Computed values

monolayer In2SeTe2 in the α-In2Se3 structure with atomic sequence Se–In–Te–In–Te from bottom to top, polar form = fourfold metal below, reversed form = fourfold metal above, evaluated at the polar form's lattice by r2SCAN+rVV10 (remark: not checked against measurements) → d_In–Se for In with CN = 6 2.74 angstrom, d_In–Te for In with CN = 6 3.05 angstrom, distance from 4-fold coordinated indium to the nearest tellurium atom 2.71 angstrom, longest In–Te bond distance at the 4-coordinate In site 2.82 angstrom